When a neutral vacancy on the Cu sublattice in Cu7Ag3 (P4/mmm) is calculated with r2SCAN, the change in net spin moment caused by a single vacancy is 0.00 μ_B. When a neutral vacancy on the Mn sublattice in ilmenite-type MgMnO3 is calculated with r2SCAN+rVV10, the change in net spin moment caused by a single vacancy is 0.90 μ_B.